Q: What does r2SCAN give for CuInGa₄S₈ (P-42m)?
A: The electron effective mass is 0.23 electron masses.

Q: What does PET-OMAD-S (machine-learned potential) give for TiGaAl (P-6m2)?
A: The shear modulus (Hill average) is 53.95 GPa, the Young's modulus (Hill average) is 138.9 GPa, the elastic constant C11 is 172.1 GPa, the elastic constant C12 is 94.76 GPa, the elastic constant C13 is 67.95 GPa and the elastic constant C33 is 175.4 GPa.

Q: What does r2SCAN give for YZrN₂ (P4/mmm)?
A: The resistivity times mean free path, ρλ (in the basal plane) is 12.16 10⁻¹⁶ Ω m² and the resistivity times mean free path, ρλ (along c) is 12.61 10⁻¹⁶ Ω m².

Q: What does r2SCAN+rVV10 give for Mg2HgI6 (C2/m)?
A: The calculated smallest direct gap is 1.762 eV.

Task: estimate the PBEsol result for In4Al4P3As5 (Cm).
Answer: volume 24.3 Å³ per atom

Task: estimate the LDA result for CsRbSn2O3 (R-3m) (remark: doubtful).
Answer: mean electronic relative permittivity 4.925 and long-wavelength refractive index (mean over directions) 2.219

Task: estimate the PBEsol result for YNbAl₄ (F-43m).
Answer: longitudinal speed of sound in a polycrystal 6.932 km/s, transverse speed of sound in a polycrystal 4.202 km/s and elastic Debye temperature 531.7 K

Q: What does MACE-MPA-0 (machine-learned potential) give for NaBeAs (P-6m2) (remark: without LO-TO splitting)?
A: The highest zone-center phonon is 515 cm⁻¹.